Calculated properties

Formula; Method; Relative energy of the α-NaFeO2-type form [meV per atom]
chalcopyrite CdSiP2; DFT-r2SCAN; 321
chalcopyrite MgSiP2; DFT-r2SCAN; 286